Zn8SeTe7 [P3m1] was studied in PET-OMAD-S (machine-learned potential), where its mean atomic volume equals 27.3 A^3/atom.
Within DFT-r2SCAN, Lu2Ni3Ru [R-3m, no. 166] (biaxial ε∥ = -3.6%, (10-10) plane) is found to have a mean atomic volume of 14.5 A^3/atom.
Hg4MgSTe4 [I-4m2, no. 119] (biaxial ε∥ = +1.5%, (001) plane) was studied in DFT-HSE06, where its mean atomic volume equals 33.3 A^3/atom.
calcium metavanadate [C2/m, no. 12] was studied in PET-MAD-S 1.6 (machine-learned potential), where its mean atomic volume equals 15.4 A^3/atom.
Within DFT-PBEsol, barium metatantalate [P-31m, no. 162] (biaxial ε∥ = -3%, (11-20) plane) is found to have a mean atomic volume of 14.9 A^3/atom.
Al2LaSc [P4/mmm, no. 123] was studied in DFT-PBEsol, where its mean atomic volume equals 22.5 A^3/atom.
Within PET-OMAD-S (machine-learned potential), CdPbSTe [R3m, no. 160] is found to have a mean atomic volume of 31.9 A^3/atom.
CaO4VZn [Imma, no. 74] was studied in HISS, where its mean atomic volume equals 12.1 A^3/atom.